Computed values

Crystal & Space group & System & Functional & Remark & Result \\
\hline
AlRu & No. 221 & step along [010] on the Al-terminated (100) surface, unreconstructed, one layer high, from the vicinal (301) surface with terraces 8.9 Å wide, lowest-energy edge termination in PBEsol at midway chemical potentials, whose least coordinated atom is Al with 6 neighbours, with 0.5 more Al atoms per period than the crystal and its terraces would have, for the Al atom with 6 neighbours within 3.09 Å & DFT-PBEsol & - & outward displacement from the bulk position normal to the vicinal surface -0.12 angstrom; average relative bond-length change Δd/d_bulk -2.0 % \\
AlRh(111) surface & No. 221 & 15.5 Å slab, relaxed in the 1×1 cell, cut between atomic planes 0.86 Å apart, with Al outermost on one side and Rh on the other, on the side cut with Al outermost, for the Al atom 1.49 Å below the outermost atom & DFT-r2SCAN & - & z − z_bulk (z along the outward surface normal) 0.13 angstrom; in-plane displacement from the bulk position 0.00 angstrom; net Bader charge 1.93 e; minimum Al-Rh distance 2.512 angstrom \\
AlNi & No. 221 & step along [010] on the Al-terminated (100) surface, unreconstructed, one layer high, from the vicinal (201) surface with terraces 5.7 Å wide, second lowest-energy edge termination in PBEsol at midway chemical potentials, whose least coordinated atom is Al with 6 neighbours, with 0.5 more Al atoms per period than the crystal and its terraces would have, for the Al atom with 6 neighbours within 2.98 Å & DFT-PBEsol & - & outward displacement from the bulk position normal to the vicinal surface -0.05 angstrom; average relative bond-length change Δd/d_bulk 0.8 % \\
NiSi2 & - & open [11-2] step on the (111) surface, fluorite structure, unreconstructed, terrace ending in a whole Si-Ni-Si layer, one layer high, from the vicinal (021) surface with terraces 3.8 Å wide, second lowest-energy edge termination in PBEsol at midway chemical potentials, whose least coordinated atom is Ni with 4 neighbours, with 1 fewer Si atom per period than the crystal and its terraces would have, mean over the Si atoms with 7 neighbours within 2.80 Å & DFT-PBEsol & - & outward displacement from the bulk position normal to the vicinal surface -0.08 angstrom; average relative bond-length change Δd/d_bulk -0.8 % \\
MoSi2 & - & [1-11]-oriented step edge on the (110) face, C11b structure, unreconstructed, one layer high, from the vicinal (3 2 -1) surface with terraces 9.8 Å wide, second lowest-energy edge termination in PBEsol at midway chemical potentials, whose least coordinated atom is Si with 5 neighbours, with 1 more Si atom per period than the crystal and its terraces would have, for the Si atom with 5 neighbours within 3.13 Å & DFT-PBEsol & - & outward displacement from the bulk position normal to the vicinal surface 0.10 angstrom; average relative bond-length change Δd/d_bulk 0.6 % \\
Al & No. 225 & [011]-oriented step edge on the (100) face, unreconstructed, one layer high, from the vicinal (3 -1 1) surface with terraces 4.3 Å wide, for the Al atom with 7 neighbours within 3.41 Å & DFT-PBEsol & - & outward displacement from the bulk position normal to the vicinal surface -0.09 angstrom; average relative bond-length change Δd/d_bulk -1.3 % \\
Si2W & - & [1-11]-oriented step edge on the (110) face, C11b structure, unreconstructed, one layer high, from the vicinal (3 2 -1) surface with terraces 9.8 Å wide, third lowest-energy edge termination in PBEsol at midway chemical potentials, whose least coordinated atom is W with 5 neighbours, with 1 fewer Si atom per period than the crystal and its terraces would have, mean over the Si atoms with 8 neighbours within 3.13 Å & DFT-PBEsol & - & outward displacement from the bulk position normal to the vicinal surface 0.03 angstrom; average relative bond-length change Δd/d_bulk 0.5 % \\
Cu & No. 225 & open [11-2] step on the (111) surface, unreconstructed, one layer high, from the vicinal (465) surface with terraces 12.6 Å wide, for the Cu atom with 10 neighbours within 3.03 Å & DFT-PBEsol & - & outward displacement from the bulk position normal to the vicinal surface 0.05 angstrom; average relative bond-length change Δd/d_bulk 0.0 %; centre of gravity of the occupied d states referenced to the Fermi energy -2.67 eV \\
Al3Sc & - & open [11-2] step on the (111) surface, L12 structure, unreconstructed, one layer high, from the vicinal (132) surface with terraces 5.8 Å wide, second lowest-energy edge termination in PBEsol at midway chemical potentials, whose least coordinated atom is Al with 6 neighbours, with 0.33 fewer Sc atoms per period than the crystal and its terraces would have, for the Al atom with 10 neighbours within 3.46 Å & DFT-PBEsol & - & outward displacement from the bulk position normal to the vicinal surface 0.18 angstrom; average relative bond-length change Δd/d_bulk 1.1 % \\
N4Si3(0001) surface & No. 176 & β-Si3N4-type structure, 17.4 Å slab, relaxed in the 1×1 cell, cut between atomic planes 1.45 Å apart, with Si and N outermost on both sides, on one of the slab's two faces, for the N atom 0.46 Å below the outermost atom & DFT-r2SCAN & may depend on the slab's thickness & z − z_bulk (z along the outward surface normal) 0.03 angstrom; in-plane displacement from the bulk position 0.81 angstrom; net Bader charge -2.23 e; minimum N-Si distance 1.744 angstrom \\
Rh & No. 225 & [010]-oriented step edge on the (100) face, unreconstructed, one layer high, from the vicinal (301) surface with terraces 5.7 Å wide, for the Rh atom with 9 neighbours within 3.20 Å & DFT-PBEsol & - & outward displacement from the bulk position normal to the vicinal surface -0.03 angstrom; average relative bond-length change Δd/d_bulk -0.7 %; centre of gravity of the occupied d states referenced to the Fermi energy -2.60 eV \\
NiSi & Pnma & (010) surface, MnP-type structure, axes b < a < c, 16.7 Å slab, relaxed in the 1×1 cell, cut between atomic planes 1.67 Å apart, with Ni and Si outermost on both sides, for the outermost Si atom & DFT-r2SCAN & - & z − z_bulk (z along the outward surface normal) -0.05 angstrom; in-plane displacement from the bulk position 0.09 angstrom; net Bader charge 0.38 e; minimum Si-Ni distance 2.251 angstrom \\
Mo & Im-3m & step along [1-10] on the (110) surface, unreconstructed, one layer high, from the vicinal (9 9 -2) surface with terraces 14.1 Å wide, for the Mo atom with 9 neighbours within 3.25 Å & DFT-PBEsol & - & outward displacement from the bulk position normal to the vicinal surface -0.16 angstrom; average relative bond-length change Δd/d_bulk -2.5 %; centre of gravity of the occupied d states referenced to the Fermi energy -2.42 eV \\
CoSi2 & - & close-packed ledge of type A, with a fourfold microfacet, on (111)-oriented surfaces, fluorite structure, unreconstructed, terrace ending in a whole Si-Co-Si layer, one layer high, from the vicinal (223) surface with terraces 15.2 Å wide, second lowest-energy edge termination in PBEsol at midway chemical potentials, whose least coordinated atom is Si with 5 neighbours, stoichiometric, for the Co atom with 5 neighbours within 2.76 Å & DFT-PBEsol & - & outward displacement from the bulk position normal to the vicinal surface -0.04 angstrom; average relative bond-length change Δd/d_bulk -1.4 %; centre of gravity of the occupied d states referenced to the Fermi energy -1.77 eV \\
AlFe(110) surface & No. 221 & 16.1 Å slab, relaxed in the 1×1 cell, cut between atomic planes 2.01 Å apart, with Fe and Al outermost on both sides, for the Fe atom 0.47 Å below the outermost atom & DFT-r2SCAN & a lower, probably false magnetic state was set aside & z − z_bulk (z along the outward surface normal) -0.13 angstrom; in-plane displacement from the bulk position 2.46 angstrom; net Bader charge -1.38 e; closest Fe–Fe separation 2.301 angstrom \\
Al3Nb(001) surface & No. 139 & D022 structure, 17.1 Å slab, relaxed in the 1×1 cell, cut between atomic planes 2.14 Å apart, with Al outermost on one side and Nb and Al on the other, on the side cut with Al outermost, for the Nb atom 2.09 Å below the outermost atom & DFT-r2SCAN & may depend on the slab's thickness & z − z_bulk (z along the outward surface normal) 0.02 angstrom; in-plane displacement from the bulk position 0.00 angstrom; net Bader charge -0.58 e; minimum Nb-Al distance 2.71 angstrom \\
Ru & No. 194 & [-12-10]-oriented step edge on the (10-10) face, unreconstructed, terrace ending in a close pair of planes, one layer high, from the vicinal (40-41) surface with terraces 16.9 Å wide, second lowest-energy edge termination in PBEsol, whose least coordinated atom is Ru with 6 neighbours, mean over the Ru atoms with 10 neighbours within 3.15 Å & DFT-PBEsol & - & outward displacement from the bulk position normal to the vicinal surface -0.01 angstrom; average relative bond-length change Δd/d_bulk -0.7 %; centre of gravity of the occupied d states referenced to the Fermi energy -3.05 eV \\
NTi & No. 225 & close-packed B-type step (triangular microfacet) on the N-terminated (111) surface, unreconstructed, one layer high, from the vicinal (331) surface with terraces 6.0 Å wide, second lowest-energy edge termination in PBEsol at midway chemical potentials, whose least coordinated atom is N with 2 neighbours, with 0.33 more N atoms per period than the crystal and its terraces would have, for the N atom with 4 neighbours within 2.53 Å & DFT-PBEsol & - & outward displacement from the bulk position normal to the vicinal surface -0.17 angstrom; average relative bond-length change Δd/d_bulk -4.2 % \\
HfO2(-111) surface & No. 14 & baddeleyite structure, axes a < b < c, β = 100°, 15.7 Å slab, relaxed in the 1×1 cell, cut between atomic planes 0.67 Å apart, with O outermost on both sides, for the outermost O atom & DFT-r2SCAN & - & z − z_bulk (z along the outward surface normal) 0.00 angstrom; in-plane displacement from the bulk position 0.13 angstrom; net Bader charge -1.21 e; minimum O-Hf distance 1.971 angstrom \\
Ta & No. 229 & [001]-oriented step edge on the (110) face, unreconstructed, one layer high, from the vicinal (320) surface with terraces 11.6 Å wide, for the Ta atom with 11 neighbours within 3.41 Å & DFT-PBEsol & - & outward displacement from the bulk position normal to the vicinal surface 0.03 angstrom; average relative bond-length change Δd/d_bulk -0.1 %; centre of gravity of the occupied d states referenced to the Fermi energy -1.56 eV \\
CSi(111) surface & No. 216 & 20.1 Å slab, relaxed in the 1×1 cell, cut between atomic planes 1.89 Å apart, with Si outermost on one side and C on the other, on the side cut with Si outermost, for the C atom 0.61 Å below the outermost atom & DFT-r2SCAN & may depend on the slab's thickness & z − z_bulk (z along the outward surface normal) 0.01 angstrom; in-plane displacement from the bulk position 0.00 angstrom; net Bader charge -2.74 e; minimum C-Si distance 1.881 angstrom; local magnetic moment 0.09 μB \\
Pt(111) surface & No. 225 & 15.9 Å slab, relaxed in the 1×1 cell, cut between atomic planes 2.27 Å apart, for the outermost Pt atom & DFT-r2SCAN & a lower, probably false magnetic state was set aside & z − z_bulk (z along the outward surface normal) 0.01 angstrom; in-plane displacement from the bulk position 0.00 angstrom; net Bader charge -0.05 e; closest Pt–Pt separation 2.786 angstrom \\
ClNa(100) surface & No. 225 & 16.8 Å slab, relaxed in the 1×1 cell, cut between atomic planes 2.80 Å apart, with Na and Cl outermost on both sides, for the Na atom 0.09 Å below the outermost atom & DFT-r2SCAN & - & z − z_bulk (z along the outward surface normal) -0.03 angstrom; in-plane displacement from the bulk position 0.00 angstrom; net Bader charge 0.88 e; minimum Na-Cl distance 2.762 angstrom \\
CdTe(111) surface & No. 216 & 18.9 Å slab, relaxed in the 1×1 cell, cut between atomic planes 2.84 Å apart, with Cd outermost on one side and Te on the other, on the side cut with Te outermost, for the outermost Te atom & DFT-r2SCAN & may depend on the slab's thickness & z − z_bulk (z along the outward surface normal) 0.11 angstrom; in-plane displacement from the bulk position 0.01 angstrom; net Bader charge -0.49 e; minimum Te-Cd distance 2.832 angstrom \\